Calculated properties

r²SCAN on HSE06 geometries predicts that a substitutional Se impurity at the N site (Se$_{\mathrm{N}}$) in w-AlN (charge 0, spin 1/2, about Cs symmetry, nucleus: N with 4 Al at 1.86 to 1.90 Å, 1.88 Å from the atom with the most spin, mean of 2 alike) has a C$_{Q}$(¹⁴N) of -0.61 MHz and an integrated spin magnetization in the atom's Voronoi volume of 0.057 electrons.